Relaxed structures from a DFT study of the reaction O-SiHMe(OEt)* + O3 → O-SiH(OEt)(OOOMe)* (oxidant's insertion; following O-H* + SiHMe(OEt)2 → O-SiHMe(OEt)* + EtOH; the grafted Si is bonded to one O of the surface) on α-cristobalite SiO2(101) with 4.9 single silanols per nm²

They can include metastable forms and reference structures, such as a clean host or a free molecule. Learned potentials proposed many of the starting structures, and made any amorphous part.

A slab (C3H24O68Si33), relaxed in r2SCAN+rVV10 with the first 40 atoms held:
128
Lattice="12.8567 0 0 -2.0524 12.6918 0 0 0 25" pbc="T T F"
H 7.08 2.814 6
H 3.353 5.987 6
H -0.375 9.16 6
H 8.755 12.333 6
H 1.73 0.184 6.474
H 10.859 3.357 6.474
H 7.132 6.53 6.474
H 3.405 9.703 6.474
O 5.86 1.102 7.332
O 2.133 4.275 7.332
O 11.262 7.448 7.332
O 7.535 10.621 7.332
Si 6.589 2.542 7.355
Si 2.862 5.715 7.355
Si -0.866 8.888 7.355
Si 8.264 12.061 7.355
Si 2.254 0.294 7.843
O 9.266 0.518 7.774
Si 11.383 3.467 7.843
O 5.539 3.691 7.774
Si 7.656 6.64 7.843
O 1.812 6.864 7.774
Si 3.929 9.813 7.843
O 10.942 10.037 7.774
O 0 2.816 7.898
O 9.129 5.989 7.898
O 5.402 9.162 7.898
O 1.675 12.335 7.898
Si 5.232 0.017 8.345
O 2.383 1.84 8.29
Si 1.505 3.19 8.345
O 11.512 5.013 8.29
Si 10.634 6.363 8.345
O 7.785 8.186 8.29
Si 6.907 9.536 8.345
O 4.058 11.358 8.29
O 7.806 2.577 8.414
O 4.078 5.75 8.414
O 0.351 8.923 8.414
O 9.48 12.096 8.414
Si 9.106 1.717 8.85
Si 1.653 8.066 8.849
Si 10.775 11.238 8.843
O 10.407 2.675 8.864
Si 5.379 4.893 8.853
O 6.68 5.849 8.863
O 2.952 9.024 8.864
O -0.775 12.189 8.865
O 5.263 0.641 9.836
O 1.505 3.823 9.834
O 10.652 7.001 9.828
O 6.942 10.191 9.816
O 8.919 1.118 10.335
O 1.485 7.485 10.348
O 10.54 10.637 10.321
O 5.198 4.323 10.354
O 5.509 8.519 11.226
Si 4.628 0.428 11.302
O 0.107 2.177 11.319
Si 0.881 3.596 11.304
O 9.231 5.343 11.278
Si 10.012 6.759 11.286
Si 6.283 9.941 11.26
O 1.743 11.732 11.299
O 3.642 1.66 11.637
O 9.001 7.968 11.642
O 5.261 11.137 11.61
O -0.128 4.806 11.67
Si 11.089 10.84 11.825
Si 9.432 1.322 11.858
Si 5.715 4.534 11.877
Si 1.991 7.722 11.867
O -0.306 10.173 11.967
O 10.897 0.677 12.068
O 7.177 3.895 12.096
O 3.456 7.101 12.122
O 9.573 2.892 12.206
O 5.846 6.102 12.244
O 2.107 9.29 12.228
O -1.61 12.404 12.187
Si 1.2 10.622 12.338
O 5.79 0.419 12.426
Si 12.431 1.067 12.378
O 2.069 3.625 12.401
Si 8.724 4.254 12.372
O 11.189 6.778 12.395
Si 5.006 7.473 12.361
O 7.447 9.955 12.382
O 8.381 0.574 12.827
Si 3.398 2.788 12.773
Si -0.324 5.967 12.782
O 0.942 6.971 12.842
Si 8.775 9.12 12.759
O 10.063 10.096 12.832
Si 5.068 12.252 12.776
O 4.667 3.786 12.854
O 5.226 8.157 13.828
O 1.294 11.232 13.828
O 12.56 1.61 13.899
O 8.923 4.852 13.87
H 0.577 1.877 14.205
O 3.057 2.112 14.214
O -0.549 5.284 14.242
H 6.119 8.082 14.192
O 8.427 8.481 14.215
O 4.854 11.536 14.213
H 9.796 4.733 14.259
H 5.066 10.598 14.266
H 3.649 1.433 14.548
H 9.124 7.976 14.644
H -1.339 11.871 14.721
H -0.045 5.656 14.974
O 11.385 8.034 15.111
H 1.655 8.345 15.098
H 3.188 9.197 15.286
Si 1.264 10.735 15.394
C 2.159 9.146 15.644
H 9.893 10.259 15.695
C -1.252 11.552 15.763
O -0.294 10.487 15.857
H 1.811 11.881 16.164
H 9.548 11.909 16.223
O 11.523 7.637 16.305
C 10.269 11.093 16.288
H -0.884 12.411 16.34
O -0.252 7.039 16.592
H 2.174 8.875 16.701
H 10.349 10.779 17.331

A slab (C3H24O68Si33), relaxed in r2SCAN+rVV10 with the first 40 atoms held:
128
Lattice="12.8567 0 0 -2.0524 12.6918 0 0 0 25" pbc="T T F"
H 7.08 2.814 6
H 3.353 5.987 6
H -0.375 9.16 6
H 8.755 12.333 6
H 1.73 0.184 6.474
H 10.859 3.357 6.474
H 7.132 6.53 6.474
H 3.405 9.703 6.474
O 5.86 1.102 7.332
O 2.133 4.275 7.332
O 11.262 7.448 7.332
O 7.535 10.621 7.332
Si 6.589 2.542 7.355
Si 2.862 5.715 7.355
Si -0.866 8.888 7.355
Si 8.264 12.061 7.355
Si 2.254 0.294 7.843
O 9.266 0.518 7.774
Si 11.383 3.467 7.843
O 5.539 3.691 7.774
Si 7.656 6.64 7.843
O 1.812 6.864 7.774
Si 3.929 9.813 7.843
O 10.942 10.037 7.774
O 0 2.816 7.898
O 9.129 5.989 7.898
O 5.402 9.162 7.898
O 1.675 12.335 7.898
Si 5.232 0.017 8.345
O 2.383 1.84 8.29
Si 1.505 3.19 8.345
O 11.512 5.013 8.29
Si 10.634 6.363 8.345
O 7.785 8.186 8.29
Si 6.907 9.536 8.345
O 4.058 11.358 8.29
O 7.806 2.577 8.414
O 4.078 5.75 8.414
O 0.351 8.923 8.414
O 9.48 12.096 8.414
Si 10.776 11.239 8.844
Si 9.107 1.718 8.851
O 10.407 2.677 8.863
Si 5.378 4.892 8.852
O 6.68 5.847 8.864
Si 1.652 8.065 8.854
O 2.952 9.023 8.864
O -0.774 12.189 8.866
O 5.25 0.629 9.841
O 1.539 3.835 9.823
O 10.638 7.001 9.83
O 6.934 10.183 9.819
O 8.939 1.126 10.342
O 5.187 4.316 10.35
O 10.534 10.657 10.327
O 1.475 7.492 10.356
O 0.099 2.153 11.224
O 5.483 8.519 11.233
Si 4.616 0.401 11.307
Si 0.874 3.573 11.262
O 9.208 5.363 11.293
Si 9.995 6.776 11.292
Si 6.266 9.938 11.261
O 1.758 11.688 11.31
O 3.61 1.622 11.643
O -0.154 4.768 11.608
O 5.252 11.145 11.601
O 9.002 7.993 11.658
Si 11.067 10.857 11.837
Si 9.426 1.349 11.872
Si 5.689 4.527 11.876
Si 1.959 7.689 11.89
O -0.334 10.183 11.984
O 10.898 0.731 12.124
O 7.151 3.891 12.103
O 3.436 7.094 12.135
O 9.55 2.919 12.217
O 5.817 6.094 12.243
O -1.616 12.421 12.211
O 2.045 9.248 12.299
O 5.78 0.419 12.429
Si 12.448 1.1 12.352
O 2.028 3.589 12.396
Si 8.691 4.277 12.388
O 11.186 6.783 12.391
Si 4.985 7.47 12.37
O 7.421 9.954 12.389
Si 1.177 10.607 12.365
Si -0.364 5.903 12.742
O 8.373 0.583 12.824
Si 3.369 2.764 12.765
O 4.633 3.766 12.84
O 0.925 6.874 12.833
Si 8.757 9.135 12.785
O 10.026 10.139 12.839
Si 5.063 12.257 12.771
O -0.169 1.756 13.828
O 5.218 8.146 13.836
O 1.258 11.259 13.835
O 8.852 4.874 13.885
H 0.748 1.754 14.138
O 3.011 2.096 14.209
H 9.748 4.957 14.232
O -0.707 5.213 14.179
H 6.112 8.07 14.197
O 8.411 8.509 14.236
O 4.845 11.54 14.208
H 5.126 10.622 14.282
H -0.338 4.342 14.356
H 3.62 1.45 14.579
H 9.112 8.099 14.765
O -0.978 8.443 14.764
H -1.295 11.953 14.754
H 1.752 8.52 15.359
H 3.264 9.427 15.388
Si 1.314 10.919 15.439
O -1.202 7.674 15.73
H 10.039 10.221 15.681
C 2.256 9.382 15.801
C -1.247 11.672 15.811
O 10.434 7.426 16.01
O -0.215 10.701 16.001
H 9.496 11.841 16.129
H 1.871 12.15 16.06
C 10.29 11.105 16.269
H -0.994 12.574 16.385
H 2.333 9.217 16.878
H 10.332 10.828 17.323

A slab (C3H24O68Si33), relaxed in r2SCAN+rVV10 with the first 40 atoms held:
128
Lattice="12.8567 0 0 -2.0524 12.6918 0 0 0 25" pbc="T T F"
H 7.08 2.814 6
H 3.353 5.987 6
H -0.375 9.16 6
H 8.755 12.333 6
H 1.73 0.184 6.474
H 10.859 3.357 6.474
H 7.132 6.53 6.474
H 3.405 9.703 6.474
O 5.86 1.102 7.332
O 2.133 4.275 7.332
O 11.262 7.448 7.332
O 7.535 10.621 7.332
Si 6.589 2.542 7.355
Si 2.862 5.715 7.355
Si -0.866 8.888 7.355
Si 8.264 12.061 7.355
Si 2.254 0.294 7.843
O 9.266 0.518 7.774
Si 11.383 3.467 7.843
O 5.539 3.691 7.774
Si 7.656 6.64 7.843
O 1.812 6.864 7.774
Si 3.929 9.813 7.843
O 10.942 10.037 7.774
O 0 2.816 7.898
O 9.129 5.989 7.898
O 5.402 9.162 7.898
O 1.675 12.335 7.898
Si 5.232 0.017 8.345
O 2.383 1.84 8.29
Si 1.505 3.19 8.345
O 11.512 5.013 8.29
Si 10.634 6.363 8.345
O 7.785 8.186 8.29
Si 6.907 9.536 8.345
O 4.058 11.358 8.29
O 7.806 2.577 8.414
O 4.078 5.75 8.414
O 0.351 8.923 8.414
O 9.48 12.096 8.414
Si 10.775 11.238 8.849
Si 9.109 1.72 8.854
O 10.408 2.678 8.863
Si 5.378 4.892 8.856
O 6.68 5.847 8.863
Si 1.65 8.065 8.853
O 2.953 9.02 8.864
O -0.774 12.188 8.866
O 5.232 0.637 9.84
O 1.523 3.844 9.814
O 10.666 7.006 9.822
O 6.941 10.176 9.822
O 10.53 10.662 10.337
O 8.946 1.15 10.358
O 5.195 4.331 10.362
O 1.457 7.495 10.354
O 0.126 2.138 11.24
O 9.207 5.335 11.223
O 5.477 8.511 11.226
Si 4.603 0.406 11.31
Si 0.869 3.578 11.258
Si 9.991 6.751 11.258
Si 6.27 9.925 11.26
O 1.745 11.69 11.303
O -0.178 4.762 11.599
O 8.968 7.951 11.593
O 5.257 11.134 11.592
O 3.606 1.623 11.676
Si 9.423 1.364 11.893
Si 5.671 4.541 11.899
Si 1.927 7.689 11.892
Si 11.047 10.838 11.859
O -0.343 10.185 12.003
O 7.143 3.931 12.145
O 3.406 7.092 12.126
O 10.898 0.768 12.158
O 9.525 2.931 12.271
O 5.789 6.108 12.28
O 2.031 9.249 12.3
O -1.659 12.394 12.262
O 5.786 0.401 12.412
Si 12.458 1.106 12.384
O 2.041 3.639 12.363
Si 8.691 4.307 12.373
O 11.147 6.764 12.391
Si 4.948 7.483 12.369
O 7.427 9.935 12.39
Si 1.17 10.613 12.366
Si -0.393 5.891 12.742
Si 8.742 9.066 12.748
O 8.367 0.583 12.831
Si 3.345 2.778 12.789
O 0.884 6.88 12.83
O 10.017 10.058 12.837
Si 5.069 12.245 12.76
O 4.629 3.764 12.859
O -0.132 1.782 13.843
O 8.922 5.01 13.829
O 5.147 8.196 13.825
O 1.261 11.26 13.83
H 0.797 1.814 14.123
O 2.919 2.16 14.22
H 9.829 4.969 14.163
O -0.747 5.177 14.163
H 6.051 8.191 14.169
O 8.401 8.33 14.161
H 4.861 10.552 14.201
O 4.903 11.516 14.199
H -0.356 4.313 14.334
H 8.713 7.424 14.269
H 3.488 1.509 14.69
H 6.359 1.765 14.732
Si 1.603 11.464 15.406
O 4.288 0.29 15.535
C 6.032 1.935 15.759
H 5.324 2.766 15.76
H 2.639 10.482 15.818
H -0.7 12.047 15.956
C 5.412 0.689 16.343
H -0.397 10.334 16.262
H 6.901 2.226 16.35
C 0.028 11.335 16.353
H 4.081 12.56 16.364
H 5.056 0.869 17.362
H 0.176 11.546 17.413
O 2.006 9.133 17.971
O 3.093 10.967 18.308
O 3.055 9.702 18.382

A slab (C3H24O68Si33), relaxed in r2SCAN+rVV10 with the first 40 atoms held:
128
Lattice="12.8567 0 0 -2.0524 12.6918 0 0 0 25" pbc="T T F"
H 7.08 2.814 6
H 3.353 5.987 6
H -0.375 9.16 6
H 8.755 12.333 6
H 1.73 0.184 6.474
H 10.859 3.357 6.474
H 7.132 6.53 6.474
H 3.405 9.703 6.474
O 5.86 1.102 7.332
O 2.133 4.275 7.332
O 11.262 7.448 7.332
O 7.535 10.621 7.332
Si 6.589 2.542 7.355
Si 2.862 5.715 7.355
Si -0.866 8.888 7.355
Si 8.264 12.061 7.355
Si 2.254 0.294 7.843
O 9.266 0.518 7.774
Si 11.383 3.467 7.843
O 5.539 3.691 7.774
Si 7.656 6.64 7.843
O 1.812 6.864 7.774
Si 3.929 9.813 7.843
O 10.942 10.037 7.774
O 0 2.816 7.898
O 9.129 5.989 7.898
O 5.402 9.162 7.898
O 1.675 12.335 7.898
Si 5.232 0.017 8.345
O 2.383 1.84 8.29
Si 1.505 3.19 8.345
O 11.512 5.013 8.29
Si 10.634 6.363 8.345
O 7.785 8.186 8.29
Si 6.907 9.536 8.345
O 4.058 11.358 8.29
O 7.806 2.577 8.414
O 4.078 5.75 8.414
O 0.351 8.923 8.414
O 9.48 12.096 8.414
Si 10.777 11.239 8.849
Si 9.108 1.718 8.853
O 10.407 2.679 8.863
Si 5.378 4.892 8.857
O 6.68 5.847 8.863
Si 1.65 8.065 8.853
O 2.953 9.02 8.864
O -0.774 12.19 8.865
O 5.229 0.646 9.836
O 1.526 3.854 9.808
O 10.649 7.002 9.827
O 6.94 10.174 9.823
O 8.948 1.133 10.35
O 10.552 10.668 10.342
O 5.194 4.327 10.362
O 1.457 7.492 10.353
O 0.116 2.151 11.223
Si 0.864 3.588 11.246
O 5.475 8.512 11.231
Si 4.602 0.413 11.308
O 9.178 5.356 11.252
Si 9.977 6.763 11.269
Si 6.265 9.928 11.261
O 1.753 11.692 11.293
O -0.185 4.771 11.582
O 8.98 7.981 11.618
O 5.249 11.137 11.587
O 3.599 1.623 11.685
Si 9.425 1.359 11.883
Si 5.667 4.537 11.9
Si 1.932 7.692 11.888
Si 11.066 10.861 11.864
O -0.329 10.208 12.037
O 3.406 7.087 12.127
O 10.902 0.768 12.157
O 9.526 2.93 12.235
O 7.134 3.916 12.152
O 5.789 6.105 12.275
O 2.042 9.251 12.289
O -1.641 12.421 12.256
O 5.79 0.414 12.406
Si 12.459 1.122 12.375
O 2.034 3.651 12.351
Si 8.682 4.296 12.382
O 11.143 6.761 12.394
Si 4.949 7.478 12.371
O 7.418 9.948 12.394
Si 1.194 10.621 12.374
Si -0.393 5.893 12.729
O 8.371 0.58 12.827
Si 3.332 2.786 12.788
O 0.879 6.889 12.826
Si 8.748 9.108 12.76
O 10.021 10.102 12.839
Si 5.066 12.248 12.755
O 4.619 3.767 12.86
O -0.129 1.812 13.828
O 5.146 8.188 13.829
O 1.356 11.281 13.824
O 8.914 4.942 13.859
H 0.804 1.858 14.099
O 2.88 2.188 14.218
H 9.826 4.927 14.177
O -0.713 5.178 14.161
H 6.044 8.165 14.186
O 8.402 8.419 14.192
H 4.857 10.556 14.198
O 4.891 11.52 14.193
H -0.349 4.297 14.302
H 8.928 7.663 14.468
H 3.438 1.556 14.73
H 6.217 1.781 14.657
O -1.054 8.323 14.864
Si 1.479 11.541 15.422
O 1.019 8.34 15.47
O 4.165 0.361 15.625
O -0.138 7.853 15.606
C 5.99 1.935 15.713
H -0.805 12.349 15.738
H 5.313 2.787 15.796
H -0.751 10.597 15.871
H 2.42 10.58 16.041
C -0.222 11.515 16.139
H 6.919 2.184 16.228
H 4.02 12.543 16.25
C 5.384 0.694 16.323
H -0.21 11.606 17.226
H 5.134 0.86 17.375

A slab (C3H24O65Si33), relaxed in r2SCAN+rVV10 with the first 40 atoms held:
125
Lattice="12.8567 0 0 -2.0524 12.6918 0 0 0 25" pbc="T T F"
H 7.08 2.814 6
H 3.353 5.987 6
H -0.375 9.16 6
H 8.755 12.333 6
H 1.73 0.184 6.474
H 10.859 3.357 6.474
H 7.132 6.53 6.474
H 3.405 9.703 6.474
O 5.86 1.102 7.332
O 2.133 4.275 7.332
O 11.262 7.448 7.332
O 7.535 10.621 7.332
Si 6.589 2.542 7.355
Si 2.862 5.715 7.355
Si -0.866 8.888 7.355
Si 8.264 12.061 7.355
Si 2.254 0.294 7.843
O 9.266 0.518 7.774
Si 11.383 3.467 7.843
O 5.539 3.691 7.774
Si 7.656 6.64 7.843
O 1.812 6.864 7.774
Si 3.929 9.813 7.843
O 10.942 10.037 7.774
O 0 2.816 7.898
O 9.129 5.989 7.898
O 5.402 9.162 7.898
O 1.675 12.335 7.898
Si 5.232 0.017 8.345
O 2.383 1.84 8.29
Si 1.505 3.19 8.345
O 11.512 5.013 8.29
Si 10.634 6.363 8.345
O 7.785 8.186 8.29
Si 6.907 9.536 8.345
O 4.058 11.358 8.29
O 7.806 2.577 8.414
O 4.078 5.75 8.414
O 0.351 8.923 8.414
O 9.48 12.096 8.414
Si 10.776 11.238 8.85
Si 9.109 1.719 8.854
O 10.408 2.678 8.863
Si 5.378 4.892 8.856
O 6.68 5.847 8.863
Si 1.65 8.065 8.853
O 2.952 9.02 8.864
O -0.774 12.189 8.866
O 5.229 0.639 9.839
O 1.52 3.847 9.812
O 10.665 7.006 9.822
O 6.941 10.177 9.821
O 10.539 10.664 10.34
O 8.946 1.15 10.357
O 5.195 4.332 10.363
O 1.456 7.491 10.351
O 0.118 2.148 11.241
O 9.197 5.343 11.227
O 5.472 8.516 11.224
Si 4.597 0.412 11.309
Si 0.862 3.587 11.255
Si 9.986 6.758 11.258
Si 6.266 9.929 11.258
O 1.736 11.698 11.302
O -0.183 4.773 11.593
O 8.968 7.964 11.587
O 5.253 11.14 11.585
O 3.602 1.631 11.679
Si 9.419 1.368 11.893
Si 5.668 4.546 11.9
Si 1.926 7.691 11.888
Si 11.047 10.846 11.864
O -0.345 10.195 12.029
O 3.404 7.093 12.128
O 10.895 0.774 12.165
O 7.139 3.935 12.154
O 9.52 2.936 12.267
O 5.787 6.114 12.277
O 2.032 9.252 12.286
O -1.661 12.404 12.262
O 5.781 0.405 12.411
Si 12.454 1.115 12.386
O 2.036 3.651 12.357
Si 8.687 4.312 12.376
O 11.14 6.77 12.393
Si 4.945 7.488 12.368
O 7.42 9.94 12.391
Si 1.175 10.617 12.369
Si -0.398 5.899 12.739
Si 8.738 9.074 12.746
O 8.361 0.586 12.831
Si 3.337 2.789 12.788
O 0.879 6.888 12.829
O 10.01 10.07 12.838
Si 5.064 12.247 12.757
O 4.623 3.772 12.861
O -0.132 1.791 13.845
O 8.924 5.01 13.833
O 5.145 8.203 13.822
O 1.307 11.256 13.833
H 0.8 1.836 14.115
O 2.897 2.179 14.217
H 9.834 4.971 14.16
O -0.749 5.181 14.16
H 6.049 8.199 14.167
O 8.399 8.334 14.156
H 4.851 10.55 14.193
O 4.895 11.514 14.193
H -0.353 4.319 14.332
H 8.715 7.429 14.265
H 3.458 1.537 14.713
H 6.261 1.78 14.692
Si 1.516 11.506 15.424
O 4.204 0.328 15.592
C 5.999 1.927 15.74
H 5.306 2.769 15.804
H -0.8 12.197 15.808
H 2.488 10.533 15.975
H -0.612 10.464 16.079
C -0.14 11.436 16.234
C 5.395 0.675 16.329
H 6.907 2.19 16.285
H 4.046 12.535 16.272
H -0.07 11.614 17.309
H 5.114 0.834 17.374

A slab (C3H24O68Si33), relaxed in r2SCAN+rVV10 with the first 40 atoms held:
128
Lattice="12.8567 0 0 -2.0524 12.6918 0 0 0 25" pbc="T T F"
H 7.08 2.814 6
H 3.353 5.987 6
H -0.375 9.16 6
H 8.755 12.333 6
H 1.73 0.184 6.474
H 10.859 3.357 6.474
H 7.132 6.53 6.474
H 3.405 9.703 6.474
O 5.86 1.102 7.332
O 2.133 4.275 7.332
O 11.262 7.448 7.332
O 7.535 10.621 7.332
Si 6.589 2.542 7.355
Si 2.862 5.715 7.355
Si -0.866 8.888 7.355
Si 8.264 12.061 7.355
Si 2.254 0.294 7.843
O 9.266 0.518 7.774
Si 11.383 3.467 7.843
O 5.539 3.691 7.774
Si 7.656 6.64 7.843
O 1.812 6.864 7.774
Si 3.929 9.813 7.843
O 10.942 10.037 7.774
O 0 2.816 7.898
O 9.129 5.989 7.898
O 5.402 9.162 7.898
O 1.675 12.335 7.898
Si 5.232 0.017 8.345
O 2.383 1.84 8.29
Si 1.505 3.19 8.345
O 11.512 5.013 8.29
Si 10.634 6.363 8.345
O 7.785 8.186 8.29
Si 6.907 9.536 8.345
O 4.058 11.358 8.29
O 7.806 2.577 8.414
O 4.078 5.75 8.414
O 0.351 8.923 8.414
O 9.48 12.096 8.414
Si 10.777 11.238 8.849
Si 9.108 1.719 8.854
O 10.407 2.678 8.864
Si 5.379 4.893 8.855
O 6.681 5.848 8.863
Si 1.65 8.065 8.854
O 2.953 9.021 8.864
O -0.774 12.191 8.865
O 5.225 0.638 9.839
O 1.516 3.841 9.816
O 10.658 7.005 9.823
O 6.943 10.177 9.821
O 10.55 10.659 10.336
O 8.944 1.145 10.356
O 5.2 4.331 10.361
O 1.456 7.498 10.355
O 9.212 5.327 11.232
O 5.46 8.514 11.21
Si 4.595 0.417 11.31
O 0.11 2.152 11.255
Si 0.859 3.589 11.261
Si 9.985 6.75 11.26
Si 6.256 9.925 11.251
O 1.736 11.701 11.315
O -0.183 4.778 11.598
O 8.95 7.943 11.595
O 5.244 11.137 11.575
O 3.602 1.637 11.678
Si 9.419 1.354 11.893
Si 5.674 4.549 11.897
Si 1.926 7.694 11.893
Si 11.052 10.842 11.864
O -0.341 10.192 12.034
O 3.403 7.091 12.128
O 10.893 0.757 12.163
O 7.143 3.935 12.154
O 9.517 2.919 12.273
O 5.792 6.117 12.271
O 2.037 9.254 12.298
O -1.659 12.401 12.255
O 5.784 0.412 12.407
Si 12.451 1.106 12.39
O 2.033 3.652 12.364
Si 8.694 4.3 12.381
O 11.141 6.777 12.392
Si 4.945 7.487 12.361
O 7.402 9.928 12.391
Si 1.175 10.616 12.379
Si -0.399 5.906 12.743
Si 8.727 9.068 12.738
Si 5.055 12.24 12.749
O 8.365 0.565 12.831
Si 3.34 2.796 12.788
O 0.881 6.89 12.832
O 9.991 10.071 12.812
O 4.625 3.781 12.856
O 8.932 4.991 13.84
O 5.154 8.208 13.812
O 1.308 11.261 13.846
O -0.148 1.761 13.859
H 0.775 1.766 14.159
O 2.929 2.185 14.225
H 9.843 4.958 14.164
O -0.759 5.193 14.164
H 6.053 8.172 14.166
O 8.394 8.362 14.168
H 4.914 10.528 14.176
O 4.862 11.492 14.178
H 8.774 7.492 14.33
H -0.327 4.357 14.366
H 3.537 1.564 14.684
H 6.585 1.85 14.731
H 9.654 11.311 15.053
O -1.336 10.619 15.24
O 4.474 0.366 15.408
Si 1.732 11.577 15.363
C 6.175 2.033 15.725
H 5.448 2.844 15.652
C 10.416 11.31 15.83
H 2.594 10.531 15.925
H 10.703 12.333 16.074
O -0.331 10.499 16.212
C 5.54 0.785 16.288
O 0.371 11.808 16.292
H 6.987 2.36 16.376
H 4.215 12.665 16.358
H 10.064 10.775 16.713
H 5.114 0.971 17.278

A slab (C3H24O68Si33), relaxed in r2SCAN+rVV10 with the first 40 atoms held:
128
Lattice="12.8567 0 0 -2.0524 12.6918 0 0 0 25" pbc="T T F"
H 7.08 2.814 6
H 3.353 5.987 6
H -0.375 9.16 6
H 8.755 12.333 6
H 1.73 0.184 6.474
H 10.859 3.357 6.474
H 7.132 6.53 6.474
H 3.405 9.703 6.474
O 5.86 1.102 7.332
O 2.133 4.275 7.332
O 11.262 7.448 7.332
O 7.535 10.621 7.332
Si 6.589 2.542 7.355
Si 2.862 5.715 7.355
Si -0.866 8.888 7.355
Si 8.264 12.061 7.355
Si 2.254 0.294 7.843
O 9.266 0.518 7.774
Si 11.383 3.467 7.843
O 5.539 3.691 7.774
Si 7.656 6.64 7.843
O 1.812 6.864 7.774
Si 3.929 9.813 7.843
O 10.942 10.037 7.774
O 0 2.816 7.898
O 9.129 5.989 7.898
O 5.402 9.162 7.898
O 1.675 12.335 7.898
Si 5.232 0.017 8.345
O 2.383 1.84 8.29
Si 1.505 3.19 8.345
O 11.512 5.013 8.29
Si 10.634 6.363 8.345
O 7.785 8.186 8.29
Si 6.907 9.536 8.345
O 4.058 11.358 8.29
O 7.806 2.577 8.414
O 4.078 5.75 8.414
O 0.351 8.923 8.414
O 9.48 12.096 8.414
Si 10.776 11.238 8.847
Si 9.109 1.72 8.853
O 10.408 2.678 8.863
Si 5.378 4.893 8.856
O 6.681 5.847 8.863
Si 1.65 8.065 8.854
O 2.952 9.02 8.864
O -0.774 12.189 8.866
O 5.232 0.628 9.842
O 1.521 3.839 9.818
O 10.67 7.01 9.819
O 6.94 10.169 9.826
O 10.539 10.657 10.334
O 8.942 1.156 10.357
O 5.193 4.334 10.363
O 1.452 7.494 10.353
O 0.12 2.14 11.244
O 9.208 5.333 11.21
O 5.455 8.512 11.222
Si 4.594 0.402 11.309
Si 0.87 3.576 11.265
Si 9.988 6.751 11.25
Si 6.259 9.919 11.262
O 1.725 11.691 11.307
O -0.175 4.762 11.608
O 8.959 7.947 11.58
O 5.26 11.139 11.594
O 3.604 1.626 11.664
Si 9.42 1.372 11.891
Si 5.667 4.543 11.9
Si 1.921 7.688 11.891
Si 11.04 10.84 11.859
O -0.355 10.181 12.033
O 7.143 3.938 12.141
O 3.397 7.083 12.124
O 10.892 0.767 12.151
O 9.526 2.938 12.274
O 5.783 6.111 12.284
O 2.031 9.25 12.289
O -1.664 12.396 12.257
O 5.773 0.393 12.416
Si 12.45 1.106 12.386
O 2.04 3.63 12.374
Si 8.691 4.313 12.366
O 11.141 6.768 12.387
Si 4.936 7.482 12.368
O 7.407 9.909 12.403
Si 1.164 10.607 12.371
Si -0.399 5.895 12.743
Si 8.735 9.054 12.743
O 8.358 0.598 12.827
Si 3.348 2.769 12.79
O 0.873 6.888 12.829
O 9.994 10.066 12.823
Si 5.067 12.252 12.759
O 4.629 3.761 12.858
O -0.152 1.773 13.848
O 8.92 5.034 13.815
O 5.129 8.202 13.821
O 1.271 11.254 13.839
H 0.766 1.767 14.16
O 2.943 2.131 14.217
H 9.823 4.979 14.161
O -0.772 5.202 14.17
H 8.686 7.369 14.213
H 6.017 8.16 14.198
O 8.456 8.305 14.162
H 4.93 10.567 14.218
O 4.905 11.531 14.202
H -0.332 4.376 14.399
H -1.321 8.446 14.498
H 3.502 1.455 14.658
H 6.453 1.753 14.987
H -1.465 10.037 15.286
Si 1.856 11.337 15.342
C -1.144 9.003 15.418
O 4.344 0.212 15.512
O 0.27 8.939 15.601
H 2.93 10.38 15.615
H 5.232 2.72 15.83
C 5.972 1.927 15.95
H 11.197 8.537 16.258
C 5.333 0.661 16.466
O 0.63 11.094 16.45
H 4.029 12.565 16.588
H 6.731 2.271 16.655
O 0.603 9.657 16.774
H 4.833 0.826 17.423
